formula & space group & theory & result \\
\hline
Y7Pt3 & P63mc & DFT (r2SCAN) & energy of formation -0.9 eV/atom \\
Ge$_{2}$MgMnO$_{6}$ & C2/c & hybrid DFT (HSE06) & free path beyond which half of the heat is carried at 300 K by the Boltzmann equation in HSE06 48.5 nm; share of the heat-carrying phonons' scattering that is by four-phonon collisions at 300 K by the Boltzmann equation in HSE06 5.5 % \\